Computed values

zinc-blende GaAs (F-43m), Sn on Ga's site next to a vacancy of As, charge +1, spin 1/2, about Cs symmetry
functional: r²SCAN on HSE06 geometries
remark: this charge is never the stable one
total spin-up minus spin-down population of the As atoms: 0.36 electrons
total spin-up minus spin-down population of the Ga atoms: 0.55 electrons
total spin-up minus spin-down population of the Sn atoms: 0.08 electrons